Calculated properties

Formula & Case & Method & Largest atomic displacement in the host lattice caused by all the cell's nitrogen atoms together [angstrom] & Substrate deformation energy per supercell caused by all its N atoms [eV] \\
\hline
Ru(10-10) with subsurface interstitial N & the most weakly bound atom of an adsorbed layer of 4.3 N atoms/nm² (3 per cell), with the others left on the surface, most stable site 2.15 to 4.3 Å deep & rev-vdW-DF2 & 0.18 & 1.09 \\